First-principles data

- 4H-SiC (P63mc), H on C's site, 4H polytype, quasi-cubic (k) C site, charge -1, H relaxed off the site: GGA-PBEsol (remark: from a small supercell, whose images affect the defect strongly; rough, as a distortion around the defect is nearly unstable) stretching force constant between H and Si (the nearest Si among the neighbors of H and of its starting site) 6.7 eV/Å², stretching force constant between H and Si (the 2nd nearest Si among the neighbors of H and of its starting site) 4.0 eV/Å², stretching force constant between H and Si (the 3rd nearest Si among the neighbors of H and of its starting site) 1.0 eV/Å², stretching force constant between H and C (the nearest C among the neighbors of H and of its starting site) 2.1 eV/Å², stretching force constant between H and Si (the 4th nearest Si among the neighbors of H and of its starting site) 0.7 eV/Å²